DFT results

We ran DFT (r2SCAN) on CsCl-type RuAl (ε_biax = +1% in the (111) plane) and found that its density of states within about 0.2 eV of the Fermi energy is 0.779 states/eV per atom, its Fermi velocity averaged over the Fermi surface is 5.661 10⁵ m/s, its E(ε) − E(0) is 3.591 meV atom⁻¹ and its mean in-plane stress (negative in compression) is 4.352 GPa.
When ordered InP₀.₂As₀.₈ [No. 82] is calculated with r²SCAN+D3(BJ)-ATM, the harmonic mean of the directional hole effective masses is 0.062 m_0.
When ordered Sn₀.₂₅Si₀.₇₅O₂ [No. 10] is calculated with DFT (r2SCAN), the average nearest-neighbor distance at the 6-coordinate Sn site is 2.013 Å.
When WVSe₂Te₂ [No. 187] (AFM, alternating (10-10) planes) is calculated with rev-vdW-DF2, the net spin moment is 0.00 μB per atom.
We ran hybrid DFT (HSE06) on BaGeCO [No. 156] and found that its computed energy band gap is 1.37 eV.
We ran bond-order (force field) on ordered Cd₀.₅Zn₀.₅Te [No. 115] (ε_biax = -1.2% in the (110) plane) and found that its E(ε) − E(0) is 1.960 meV atom⁻¹ and its mean in-plane stress (negative in compression) is -0.862 GPa.
When YSc₂N₃ [No. 12] (ε_[010] = -0.75%, uniaxial) is calculated with DFT-LDA, the unit cell dimension a is 16.82 Å, the cell length b is 3.208 Å, the c is 5.610 Å, the calculated density is 5.140 g/cm^3, the mean nearest-neighbour distance is 2.249 Å and the shortest Sc nearest-neighbour distance is 2.229 Å.
We ran HSE06@PBE on SnSi₅ [No. 156] and found that its computed energy band gap is 0.59 eV.
When ordered LiCl₀.₅Br₀.₅ [No. 166] is calculated with DFT (PBEsol), the cell volume per atom is 18.3 A^3/atom.
We ran revTPSS on MnFeSb [No. 129] and found that its density of states within about 0.4 eV of the Fermi energy is 0.756 states/eV per atom and its maximum local spin moment is 3.405 Bohr magnetons.
When Os [P63/mmc] (+2.25% biaxial strain in the (0001) plane, other dimensions held) is calculated with DFT (r2SCAN), the computed energy band gap is 0.00 eV. Measurements on unstrained Os (P63/mmc) find a band gap of 0 eV (a metal, no gap).
We ran PET-MAD-S 1.6 (machine-learned potential) on RbLiS [P4/nmm] and found that its E_form is -1.41 eV per atom.